Calculated properties

[PBEsol] orthorhombic Al2AsGaIn2P4 in Imm2, #44 (remark: doubtful): low-frequency dielectric constant = 12.8
[PBEsol] MgB2GeN4 in I-42m: low-frequency dielectric constant = 11.3
[PBEsol] trigonal indium aluminum nitride InAl2N3 in P3m1, #156, +2.25% equibiaxial strain in (10-10) (remark: doubtful): low-frequency dielectric constant = 10.7
[r2SCAN] tetragonal lanthanum silver molybdenum oxide LaAgMo2O8 in I-4, #82, +3% equibiaxial strain in (001): low-frequency dielectric constant = 14.5